GaAl₃SbPAs₂ (Amm2, No. 38)
functional: PET-OMat-S (machine-learned potential)
E_form: -0.4 eV atom⁻¹